Computed values

## α-cristobalite SiO2(101) slab with single (Q3) silanols at a coverage of 4.9 nm⁻², adsorbed product of the step O-Hf(C5H5)(NMe2)2* + NH3 → O-Hf(NH2)(NMe2)2* + CpH (earlier: HfCp(NMe2)3 binds at O-H and loses NMe2 as HNMe2), coverage 0.61 × 10¹⁴ cm⁻²
r²SCAN on r²SCAN+rVV10 geometries results
remark: the product may have lower forms
shift of the vacuum level by the adsorbate (relative to the adsorbate-free surface): -0.42 eV